[HSE06 on r2SCAN geometries] amorphous InGaZnO4 of low density (4.75 g/cm³), Ga atom (bonded to 4 O at 1.81 to 1.89 Å) (the 2nd highest in coupling of 4 such), defect-free, quenched sample 8 (remark: such values missed their lab check; a learned potential made the glass): ⁷¹Ga C_Q = 13.9 MHz